Calculated properties

formula	symmetry	case	theory	surface energy [J/m²]
SrCu2Ge2	I4/mmm	(102) surface	r2SCAN+rVV10	1.14
(201)-oriented monoclinic GeSb₂Te₄ surface	C2/m, #12	-	r2SCAN+rVV10	0.32
(103)-oriented orthorhombic NaGaSb₄ surface	Pnma, #62	-	r2SCAN+rVV10	0.57
Cd2Nb2O7	Fd-3m	(110) surface	r²SCAN	1.42